Simulation summary

rev-vdW-DF2 run on SiH2(NMe2)2 adsorbed on bare Mo(110), molecular adsorption, coverage 0.89 nm⁻² finished: shortest bond from adsorbate Si to surface Mo = 2.54 Å